Computed values

According to rev-vdW-DF2, CHOH(ads) on Ru(0001) precovered with cyclopentadienyl (Cp) groups at 1.9 per nm² (periodic surface cell of 1.59 square nanometres) (remark: an adsorbed state may be short-lived) has a shortest bond from adsorbate C to surface Ru of 2.06 Å, a shortest bond from adsorbate O to surface Ru of 2.24 Å, a C-H bond length within the adsorbate of 1.11 Å, a C-O bond length within the adsorbate of 1.49 Å and a O-H bond length within the adsorbate of 0.98 Å.